DFT results

When Bi at the Cu Σ11 (332) symmetric tilt GB with [1-10] tilt axis (fcc) (Cu substitutional site, 1.4 Å off the boundary plane, 1 solute/1.20 nm²) is calculated with r2SCAN (remark: this method missed its lab check), the segregation energy from a substitutional site in bulk Cu (negative if bound) is -0.42 eV.